Calculated properties

amorphous InGaZnO₄ quenched at 3 K/ps, O atom (of a hydroxyl; neighbours Zn at 2.01 Å (which has 4 O), In at 2.28 Å (6 O), In at 2.30 Å (5 O); H at 0.987 Å; 0.99 Å from the defect) at interstitial H (charge +1; as a hydroxyl; nearest metals Zn at 2.4 Å, In at 2.6 Å, In at 2.7 Å, Zn at 2.9 Å and Zn at 3.0 Å) by r2SCAN ΔSCF (remark: a learned potential made the glass; without the cell's charged background, about 0.2 eV higher per unit of positive charge) → core-level O 1s binding-energy shift (relative to its element's mean in the defect-free film) 1.81 eV